Calculated properties

Calculations on wurtzite AlN with Be on 8.33% of the cation sites and Ti on 8.33% of the cation sites (stress-free, one quasi-random Al40Be4Ti4N48 cell) with DFT-PBEsol (remark: the same calculation in r2SCAN+rVV10 missed its lab check) yield a kt² of 9.6 %.

Calculations on trimethyl(pyrrolidino)silane adsorbed on Ru(0001), with a quarter layer of O in hcp hollows (2×2) (non-dissociative adsorption, θ = 0.99 nm⁻²) with r²SCAN+rVV10 yield a distortion energy of the surface on adsorption of 0.02 eV, an energy cost of distorting the adsorbate from its free geometry to its adsorbed geometry of 0.24 eV, a ΔE_int of the deformed adsorbate and slab of -1.68 eV and a dispersion component of the adsorption energy from the nonlocal correlation functional of -0.79 eV.

Calculations on the reaction F* + SiMe3(NMe2) → NMe2* + SiMe3F (SiMe3(NMe2) = (dimethylamino)trimethylsilane) on TiN(111), with a full layer of F in the places of the next N (0.93 nm² cell, gas at 10 Pa) with transition-state theory on r²SCAN+rVV10 (remark: this method missed its lab check on sticking probabilities; a higher saddle may lie on the way; a structure isn't fully relaxed) yield a common logarithm of the net per-site reaction rate in s⁻¹ at 150 °C, competition from other reactions ignored of -32.4, a common logarithm of the net per-site reaction rate in s⁻¹ at 250 °C, competition from other reactions ignored of -27.0, a common logarithm of the net per-site reaction rate in s⁻¹ at 350 °C, competition from other reactions ignored of -23.2 and a common logarithm of the net per-site reaction rate in s⁻¹ at 450 °C, competition from other reactions ignored of -20.5.

With r²SCAN ΔSCF, we obtain for a Ga atom (with a share of the trapped electrons; neighbours O at 1.89, 1.97 and 2.03 Å; nearest metal Zn at 2.46 Å; 2.71 Å from the defect) at interstitial H (charge -1; as a hydroxyl; nearest metals In at 2.6 Å, In at 2.6 Å, Ga at 2.7 Å, Ga at 2.8 Å and In at 2.8 Å) in amorphous InGaZnO4 of low density (5.24 g/cm³) (remark: not checked against measurements; a learned potential made the glass; metals trap two of the electrons, and in HSE06 such forms are almost never as stable as charge +1; without the cell's charged background, about 0.2 eV higher per unit of positive charge) a ΔBE(Ga 2p) relative to the Ga mean in the defect-free film of -0.41 eV.

With PBE0-D3(BJ)//ωB97X-D3(BJ), we obtain for the gas-phase DEA reaction AlBr3 + e⁻ → AlBr2⁻ + Br (remark: not checked against measurements) a thermodynamic threshold (T = 0 K) of 1.71 eV.

With DFT-PBEsol, we obtain for perovskite SrTiO3 with 4 Ca for Sr in 8 formula units (one quasi-random cell, (110) film clamped to the lattice of SrRuO3, space group P1, pseudocubic axes a ≤ b, single domain at 0 K and fixed strain) (remark: the same calculation in r2SCAN+rVV10 missed its lab check; the perovskite cell's tilts and polarity may come from its cation order; a very soft mode makes the permittivity uncertain normal to the film; functionals give different space groups; for one orientation of the dopants; the cell is polar, so this may be a frozen ferroelectric's response; omits the quantum motion that keeps real SrTiO3 non-polar) an orientationally averaged static dielectric constant of 319, a static k value in the film thickness direction of 139, a static dielectric constant along a of 231, a static permittivity in the b direction of 42.2 and a zero-frequency relative permittivity for E ∥ c of 680.

With DFT-r2SCAN, we obtain for the F(O)–Li(Ga) pair in β-Ga2O3 (C2/m) (lowest-energy configuration for each charge state) (remark: the supercell may bias an open shell's anisotropy; not checked against measurements) a lowest eigenvalue of the elastic dipole tensor in charge state 0 (positive for lattice expansion) of -1.5 eV, a middle principal value of the elastic dipole tensor Pij at q = 0 (positive = expands the crystal) of 1.3 eV and a largest principal value of the elastic dipole tensor in charge state 0 (positive for lattice expansion) of 3.0 eV.

Calculations on a 5-atom Mo cluster on bare TiC(100) (unreacted with the surface) with RPBE (remark: the same calculation in r2SCAN+rVV10 missed its lab check) yield an energy of the heaped or upright form less the flat-lying form of -0.38 eV.

Calculations on the reaction Si-H* + aniline → Si-NHPh* + H2 on Si(100)-(2×1):NH2,H (one pair per dimer, NH2 confined to one side of the dimer row) (A = 1.18 nm², P = 10 Pa) with transition-state theory on HSE06-D3(BJ)//r²SCAN+rVV10 (remark: r2SCAN+rVV10 missed its lab check on sticking probabilities; with estimated vibrations) yield a base-10 logarithm of the unimolecular rate constant from the adsorbed state in s⁻¹ at 250 °C of -6.6.

With DFT-PBEsol, we obtain for lutetium-doped wurtzite AlN (16.7% of cation sites) ((0001) film, εxx = εyy = -2%, single SQS cell (Al40Lu8N48), lowest unconstrained switching pathway found, 48 f.u. switched) (remark: not checked against measurements) a ferroelectric switching energy barrier of 80.1 meV per formula unit.

Calculations on the palladium silicide Pd2Si (P-62m) (stoichiometric compound) with RPBE + transition-state theory with r²SCAN vibrations (remark: the same calculation in r2SCAN missed its lab check on diffusion in compounds; the crystal distorts easily, so it may depend on the cell; a lower path may exist) yield an Ea of Pd net-transport diffusivity (not tracer) at 300 °C, ∥ c of 1.53 eV.

Calculations on an O vacancy (charge +1; the missing O was bonded to 1 In, 1 Ga and 2 Zn; nearest metals Ga at 1.9 Å, Zn at 1.9 Å, In at 2.1 Å, Zn at 2.4 Å and In at 3.3 Å) in amorphous In-Ga-Zn oxide (In:Ga:Zn = 1:1:2) with DFT-HSE06 (remark: not checked against measurements; a learned potential made the glass; it may ionize in a larger cell) yield an energy above the average of the two neighbouring charge states (positive values indicate a form that is never stable) of 0.56 eV.

With DFT-r2SCAN, we obtain for a Ga atom (bonded to 6 O; 3.69 Å from the defect) at interstitial H (charge +1; as a hydroxyl; nearest metals Ga at 2.3 Å, Zn at 2.5 Å, Ga at 2.5 Å, Ga at 2.5 Å and Zn at 2.8 Å) in amorphous 1:4:1 indium-gallium-zinc oxide (remark: not checked against measurements; a learned potential made the glass; without the cell's charged background, about 0.2 eV higher per unit of positive charge; with the core hole its sign may differ) a Ga 1s binding energy shift in the initial-state approximation, relative to the Ga mean in the pristine film of -0.52 eV and a change in the atom's initial-state Ga 1s binding energy on introducing the defect of 0.06 eV.

Calculations on an isolated pair of neutral Na and Bi atoms (lowest electronic state found, classical scattering by the repulsive part of the potential, by centre-of-mass energy) with scalar-relativistic CCSD(T) (remark: not checked against measurements) yield a diffusion cross section at 100 eV of 4.00 Å².

With harmonic transition-state theory on optB88-vdW//rev-vdW-DF2, we obtain for the reaction CH3C(CH2)CH2* → tmm* + H* on Ru/Si-terminated CsCl-type RuSi(110) (tmm: trimethylenemethane) (remark: the same calculation in rev-vdW-DF2 missed its lab check on barriers) a log10(kf/s⁻¹) at 200 °C of 2.0, a log10(kf/s⁻¹) at 300 °C of 3.8, a log10(kf/s⁻¹) at 400 °C of 5.1 and a common logarithm of the rate constant of the back reaction in s⁻¹ per site, at 300 °C and unit coverages of 6.7.

Calculations on BH3 adsorbed on Rh(111) with an Cl precoverage of 7.0 nm⁻² (lateral cell area: 1.01 nm²) with rev-vdW-DF2 yield a Bader net charge Q_ads of 0.07 e, an adsorption-induced work function shift Δφ of 0.10 eV and a largest harmonic frequency of the adsorbed species of 2494 1/cm.

Calculations on adsorbed CH on tetragonal MoSi2(112) (Si termination, Si precoverage 7.3 nm⁻²) (lateral cell area: 1.24 nm²) with rev-vdW-DF2 (remark: this method missed its lab check on clean surfaces; the surface itself rearranges; the search may have missed a lower arrangement of the layer) yield a shift in adsorption energy vs. the clean surface (positive if weaker) of 0.34 eV.

Calculations on the gas-phase dissociative ionization e⁻ + InCl(OEt) → In(OEt)⁺ + Cl + 2 e⁻ with PBE0-D3(BJ)//ωB97X-D3(BJ) (remark: not checked against measurements) yield a thermodynamic threshold (T = 0 K) of 10.18 eV.

With r²SCAN+rVV10//rev-vdW-DF2, we obtain for the reaction AlFI* → AlF* + I* on Al/Ni-terminated NiAl(110) (remark: the same calculation in rev-vdW-DF2 missed its lab check) a forward activation barrier from the adsorbed reactant of 0.17 eV.

Calculations on Zn-site Be at an IDB* on the (10-10) plane in zinc oxide ZnO (P63mc) (defect charge of 0) with PBEsol on r²SCAN geometries (remark: not checked against measurements) yield a segregation energy at the site closest to the fault plane (negative = bound) of -0.039 eV and an E_seg at the most stable site near the fault, negative for binding of -0.085 eV.

With optB88-vdW on rev-vdW-DF2 geometries, we obtain for an ordered monolayer of the thiol C6H6S (R-SH → RS* + H*, R = phenyl, H* on a surface anion) on pristine (101) face of TiO2 in the anatase structure (Γ = 3.45 molecules nm⁻², 2/cell) (remark: not checked against measurements) a reaction energy per molecule relative to the uncoated surface and gas-phase molecules (negative = favorable) of -1.17 eV.

Calculations on the gas-phase reaction AlCl(NMe2)2 → Al(NMe2)2 + Cl with ωB97M(2)//PBE0-D3(BJ) (remark: not checked against measurements) yield a BDE_298 of 508.3 kJ/mol.

Calculations on the gas-phase dissociative ionization e⁻ + ReI3 → ReI2 + I⁺ + 2 e⁻ with B2GP-PLYP-D3(BJ)//ωB97X-D3(BJ) (remark: not checked against measurements; includes a large, rough spin-orbit shift) yield a thermodynamic threshold (T = 0 K) of 12.64 eV.

With r²SCAN+rVV10, we obtain for a single W adatom on Ir(111) (unreacted with the surface) (remark: this method missed its lab check) an adatom binding energy Eb, free-atom reference (positive = bound) of 6.66 eV.